Ir(C2H4)2Cp adsorbed on Ir(211) precovered with 4.4 CO per nm², 1.82 nm² cell | rev-vdW-DF2 (remark: this method missed its lab check on clean surfaces) | formation energy (against Ir(C2H4)2Cp(g)) -3.57 eV | coverage-induced change in adsorption energy from the clean surface (positive if weaker) 1.35 eV
H interstitial near the Al₂O₃/In₀.₅Ga₀.₅As(110) interface, 0.1 Å into the In0.5Ga0.5As from interface 2, the lower (110) face of In0.5Ga0.5As against Al2O3, bonded to 1 As at charge +1, bonded to 1 Ga at charge -1, Fermi level at the VBM of In0.5Ga0.5As, against H2 molecules | r²SCAN (remark: one site in one model; not checked against measurements) | defect formation energy in charge state 0 1.06 eV | defect formation energy in charge state -1 0.90 eV
SiHI2 adsorbed on Co/Si-terminated CoSi(100) precovered with 20.5 Co per nm², 1.17 nm² cell | r2SCAN+rVV10//rev-vdW-DF2 (remark: the same calculation in rev-vdW-DF2 missed its lab check on clean surfaces; the energy of spin polarization is rev-vdW-DF2's; an adsorbed state may be short-lived; the slab's lower magnetic state isn't used) | E_f [HI(g)/SiH₄(g)/H₂(g) reference] -4.45 eV
substitutional fluorine impurity (F_O) in amorphous In-Ga-Zn-O of composition In:Ga:Zn = 1:3:6, n-type limit (E_F at the CBM), chemical potentials set by ½F₂ and ½O₂, original first shell of the O site: Ga at 1.93 Å, Zn at 1.96, 1.99 and 2.05 Å | HSE06 (remark: a learned potential made the glass; not checked against measurements; one site in one model; includes a lasting rearrangement of the glass) | formation energy in charge state +1 -0.96 eV
an O vacancy near the interface of HfO2 on Ga-terminated GaAs(001), 4.4 Å into the amorphous HfO2 from interface 2, the lower cation-terminated (001) face of GaAs against HfO2, at a site bonded to 3 Hf, Fermi level at the VBM of GaAs, against O2 molecules | HSE06 (remark: one site in one model; not checked against measurements) | defect formation energy in charge state +1 4.62 eV | defect formation energy in charge state 0 6.37 eV
H_i defect in amorphous In-Sn oxide, cation ratio In:Sn = 1:1, mean over sites, Fermi level at the conduction band minimum, against ½H₂ | HSE06 (relaxed in HSE06) (remark: a learned potential made the glass; not checked against measurements; some of its traps are shallow in r2SCAN, and may ionise in a larger cell) | formation energy in charge state -1 0.53 eV
O interstitial near the SiO₂/GaN(11̄00) interface, 0.5 Å into the amorphous SiO2 from interface 1, bonded to 2 Si at charge 0, bonded to 2 Si at charge -2, Fermi level at the VBM of GaN, against O2 molecules | r²SCAN (remark: one site in one model; the defect moves or rebonds away from this site; not checked against measurements) | defect formation energy in charge state 0 -1.42 eV | defect formation energy in charge state -1 1.08 eV
Ga_Si near the SiO₂/Al₀.₂₅Ga₀.₇₅N heterointerface on the polar faces, 5.8 Å into the amorphous SiO2 from interface 2, the N face, (000-1), of Al0.25Ga0.75N against SiO2, at a site bonded to 4 O, Fermi level at the VBM of Al0.25Ga0.75N, against α-Ga and Si | HISS (remark: one site in one model; includes a wider rearrangement of the stack; not converged with the cell's size; a hybrid's energy for a metal is a doubtful reference; not checked against measurements) | defect formation energy in charge state +2 3.58 eV